First-principles data

Mg2Ge2PSb2As (C2); DFT (r2SCAN); hole eff. mass (directional harmonic avg.): 0.191 m₀; polycrystalline shear modulus in the Voigt-Reuss-Hill approximation: 25.53 GPa; VRH-averaged elastic modulus E: 65.95 GPa; mixing energy relative to Mg2Ge2PAs3 and Mg2Ge2PSb3 in the C2 structure: 23.11 meV atom⁻¹; Hill-averaged Poisson ratio: 0.292; v_L (polycrystal): 4.562 km s⁻¹
Cd3Hg4STe6 (Cm, monoclinic); PET-MAD-S 1.6 (machine-learned potential); cell volume per atom: 33.8 A^3/atom